Computed values

Compound, System, Method, Remark, Initial-state part of the O 1s shift (relative to the substrate's own line) [eV]
hydroxylated α-quartz SiO2(0001) (9.7 geminal OH/nm²), "O atom (bonded to O and Si of the surface) of reacted atomic O (turned into HO2 (with OH from the slab, on Si)), coverage 0.70 per nm²", r2SCAN ΔSCF on r2SCAN+rVV10 geometries, "its lab check passed, but had no case like this; other products may be lower", 1.15